Simulation summary

r2SCAN gives monoclinic Pd8 Sb2 Si1 (C2/m) a unscreened plasma energy of free electrons of 4.32 eV, a least unscreened plasma energy over polarisations of 3.09 eV, a plasmonic quality −ε1/ε2 at 633 nm of 0.34, a sunlight absorbed by an opaque piece of 40 %, a daylight through a 10 nm film of 30 % and a width of hyperbolic range of 0.00 eV.

r2SCAN gives hexagonal Ga6 Pt4 Sr1 (P-6m2) a unscreened plasma energy of free electrons of 5.11 eV, a least unscreened plasma energy over polarisations of 3.86 eV, a lowest plasmon of 14.18 eV, a plasmonic quality −ε1/ε2 at 633 nm of 0.76, a sunlight absorbed by an opaque piece of 31 % and a daylight through a 10 nm film of 31 %.

r2SCAN predicts that Sr2Pd4Ga3Bi (P-4m2) has a unscreened plasma energy of free electrons of 4.36 eV, a least unscreened plasma energy over polarisations of 2.82 eV, a lowest plasmon of 11.94 eV, a plasmonic quality −ε1/ε2 at 633 nm of 1.3, a sunlight absorbed by an opaque piece of 31 % and a daylight through a 10 nm film of 41 %.

r2SCAN predicts that Rh2GaAl8 (C2/m) has a unscreened plasma energy of free electrons of 4.53 eV, a least unscreened plasma energy over polarisations of 3.96 eV, a lowest plasmon of 17.66 eV, a sunlight absorbed by an opaque piece of 39 %, a daylight through a 10 nm film of 13 % and a width of hyperbolic range of 0.00 eV.

r2SCAN predicts that rhombohedral Ag2 C1 Sc2 (R-3m) has a unscreened plasma energy of free electrons of 3.17 eV, a least unscreened plasma energy over polarisations of 2.08 eV, a lowest plasmon of 7.18 eV, a sunlight absorbed by an opaque piece of 45 %, a daylight through a 10 nm film of 31 % and a width of hyperbolic range of 0.00 eV.

r2SCAN gives monoclinic Al1 Au6 Hf1 (C2/m) a unscreened plasma energy of free electrons of 4.03 eV, a least unscreened plasma energy over polarisations of 3.17 eV, a plasmonic quality −ε1/ε2 at 633 nm of 0.35, a sunlight absorbed by an opaque piece of 37 %, a daylight through a 10 nm film of 20 % and a width of hyperbolic range of 0.00 eV.

r2SCAN predicts that orthorhombic Ga1 Mg2 Rh3 (Cmmm) has a unscreened plasma energy of free electrons of 6.06 eV, a least unscreened plasma energy over polarisations of 5.90 eV, a lowest plasmon of 17.94 eV, a plasmonic quality −ε1/ε2 at 633 nm of 0.19, a sunlight absorbed by an opaque piece of 37 % and a daylight through a 10 nm film of 31 %.

r2SCAN+rVV10 predicts that orthorhombic Ba3 Pd2 Sb3 (Cmcm) has a unscreened plasma energy of free electrons of 1.99 eV, a least unscreened plasma energy over polarisations of 0.45 eV, a lowest plasmon of 11.30 eV, a sunlight absorbed by an opaque piece of 60 %, a daylight through a 10 nm film of 35 % and a width of hyperbolic range of 0.51 eV.

r2SCAN gives Ba2Pd4AgGa3 (P-4m2) a unscreened plasma energy of free electrons of 4.28 eV, a least unscreened plasma energy over polarisations of 3.07 eV, a lowest plasmon of 10.88 eV, a plasmonic quality −ε1/ε2 at 633 nm of 0.42, a sunlight absorbed by an opaque piece of 37 % and a daylight through a 10 nm film of 38 %.

r2SCAN predicts that hexagonal Ge3 Zn1 Zr5 (P63/mcm) has a unscreened plasma energy of free electrons of 3.10 eV, a least unscreened plasma energy over polarisations of 2.17 eV, a lowest plasmon of 17.26 eV, a sunlight absorbed by an opaque piece of 48 %, a daylight through a 10 nm film of 25 % and a width of hyperbolic range of 0.00 eV.

r2SCAN gives tetragonal Al3 Nb1 Ti4 (P4/mmm) a unscreened plasma energy of free electrons of 2.19 eV, a least unscreened plasma energy over polarisations of 1.66 eV, a lowest plasmon of 16.83 eV, a sunlight absorbed by an opaque piece of 41 %, a daylight through a 10 nm film of 18 % and a width of hyperbolic range of 0.00 eV.

r2SCAN gives tetragonal Ba2 Mg1 Sn4 Zn3 (P-4m2) a unscreened plasma energy of free electrons of 4.30 eV, a least unscreened plasma energy over polarisations of 1.22 eV, a lowest plasmon of 11.34 eV, a sunlight absorbed by an opaque piece of 45 %, a daylight through a 10 nm film of 19 % and a width of hyperbolic range of 0.26 eV.

r2SCAN predicts that monoclinic Ge4 Ni2 Y3 (C2/m) has a unscreened plasma energy of free electrons of 3.04 eV, a least unscreened plasma energy over polarisations of 2.13 eV, a lowest plasmon of 15.15 eV, a plasmonic quality −ε1/ε2 at 633 nm of 0.01, a sunlight absorbed by an opaque piece of 49 % and a daylight through a 10 nm film of 40 %.

r2SCAN predicts that Sc2Ir2Zn (Immm) has a unscreened plasma energy of free electrons of 4.14 eV, a least unscreened plasma energy over polarisations of 3.16 eV, a lowest plasmon of 12.38 eV, a sunlight absorbed by an opaque piece of 46 %, a daylight through a 10 nm film of 31 % and a width of hyperbolic range of 0.00 eV.

r2SCAN predicts that orthorhombic Ga4 Mg1 Ni1 (Cmcm) has a unscreened plasma energy of free electrons of 6.05 eV, a least unscreened plasma energy over polarisations of 4.88 eV, a lowest plasmon of 14.49 eV, a plasmonic quality −ε1/ε2 at 633 nm of 0.32, a sunlight absorbed by an opaque piece of 28 % and a daylight through a 10 nm film of 12 %.

r2SCAN gives tetragonal Cr1 Pd3 Ti4 (P4/mmm) a unscreened plasma energy of free electrons of 3.38 eV, a least unscreened plasma energy over polarisations of 2.87 eV, a lowest plasmon of 11.03 eV, a plasmonic quality −ε1/ε2 at 633 nm of 0.17, a sunlight absorbed by an opaque piece of 40 % and a daylight through a 10 nm film of 28 %.